First-principles data

Task: estimate the PET-OMat-S (machine-learned potential) result for RbAgC2N2 (#148).
Answer: elastic constant C44 2.98 GPa and highest zone-centre vibration of the computed cell 2181 cm⁻¹

Task: estimate the EAM (force field) result for Ni2Cu5 (#166).
Answer: elastic constant C44 48.91 GPa

Task: estimate the PET-OMat-S+D3(BJ) (machine-learned potential) result for Cd3HgSTe3 (R3m).
Answer: elastic constant C44 11.08 GPa, Poisson's ratio (Hill average) 0.341, longitudinal speed of sound in a polycrystal 2.937 km/s, transverse speed of sound in a polycrystal 1.444 km/s and elastic Debye temperature 151.8 K

Task: estimate the PET-OMAD-S (machine-learned potential) result for SnPb2Si (#156).
Answer: elastic constant C44 14.94 GPa, highest zone-centre vibration of the computed cell 277.9 cm⁻¹ and energy of mixing from SnSi3 and SnPb3 in the P3m1 structure 149.8 meV/atom

Q: What does PET-OMAD-S (machine-learned potential) give for Ag3Au2CuSn6 (#148)?
A: The elastic constant C44 is 26.68 GPa, the highest zone-centre vibration of the computed cell is 185.2 cm⁻¹, the Poisson's ratio (Hill average) is 0.373, the longitudinal speed of sound in a polycrystal is 3.271 km/s, the transverse speed of sound in a polycrystal is 1.473 km/s and the elastic Debye temperature is 176.9 K.

Q: What does MACE-MPA-0 (machine-learned potential) give for RuCoNiAl3 (#156)?
A: The elastic constant C44 is 74.27 GPa and the Poisson's ratio (Hill average) is 0.297.

Q: What does GFN1-xTB (tight binding) give for wurtzite aluminum monophosphide?
A: The elastic constant C44 is 30.09 GPa.

Q: What does rigid-ion Morse (force field) give for Mg4ZnO5 (#87)?
A: The elastic constant C44 is 108.5 GPa, the Poisson's ratio (Hill average) is 0.251, the longitudinal speed of sound in a polycrystal is 8.519 km/s, the transverse speed of sound in a polycrystal is 4.915 km/s and the elastic Debye temperature is 769.0 K.

Task: estimate the PET-OMat-S (machine-learned potential) result for KMo2AgC2 (#187).
Answer: elastic constant C44 37.64 GPa

Task: estimate the MACE-MPA-0 (machine-learned potential) result for NaLiTaNbO6 (#146).
Answer: elastic constant C44 47.56 GPa, highest zone-centre vibration of the computed cell 896.0 cm⁻¹, energy of mixing from NaLiTa2O6 and NaLiNb2O6 in the R3 structure -0.747 meV/atom, Poisson's ratio (Hill average) 0.259, longitudinal speed of sound in a polycrystal 5.560 km/s and transverse speed of sound in a polycrystal 3.172 km/s

Q: What does MACE-MPA-0 (machine-learned potential) give for Re2WMoO12 (#99)?
A: The elastic constant C44 is 58.79 GPa and the highest zone-centre vibration of the computed cell is 996.3 cm⁻¹.

Task: estimate the SevenNet-l3i5 (machine-learned potential) result for HfZrCN (P3m1).
Answer: elastic constant C44 99.07 GPa